{"compound": "a shorted capacitor of polar (Pca21) Hf0.5Zr0.5O2 (111) between Mo-ended MoN(0001) electrodes", "system": "6 cation planes thick, ordered alloy, NiAs-type MoN strained to fit the film, abrupt single-domain model, polarization counted from cubic fluorite", "method": "r2SCAN+rVV10", "remark": "not checked against measurements; the electrode is strained by up to 5.4%", "zero-field out-of-plane polarisation of the structure at the film centre, referenced to the cubic fluorite phase [μC/cm²]": 28.3, "mid-film electric displacement [μC/cm²]": 27.5, "out-of-plane strain at the film center relative to bulk with the same in-plane lattice parameters [%]": 0.1}
{"compound": "Al(CH3CH(CH2)CH3)3Br(ad) → Al(CH3CH(CH2)CH3)3(ad) + Br(ad) on Al3Ta(110) (Al-terminated)", "method": "r2SCAN+rVV10//rev-vdW-DF2", "remark": "the same calculation in rev-vdW-DF2 missed its lab check", "Ea from the adsorbed reactant [eV]": 0.46}